First-principles data

C2O6Rb2Zn (#12); r2SCAN; energy separation ΔE to the next valence band: 0.31 eV
GaNpO6Y (#163); r2SCAN; net magnetic moment μ: 0.11 μB/atom
RuS8Ti4 (#12); r2SCAN; 44 component of the elastic stiffness tensor in Voigt notation: 62.9 GPa; 55 component of the elastic stiffness tensor in Voigt notation: 57.3 GPa; 66 component of the elastic stiffness tensor in Voigt notation: 61.3 GPa; 15 component of the elastic stiffness tensor in Voigt notation: 1.0 GPa; 25 component of the elastic stiffness tensor in Voigt notation: -6.9 GPa; 35 component of the elastic stiffness tensor in Voigt notation: 4.8 GPa
AuInNiSc (#216), 197Au Mössbauer spectroscopy; r2SCAN; nuclear quadrupole splitting of Au: 0.00 mm/s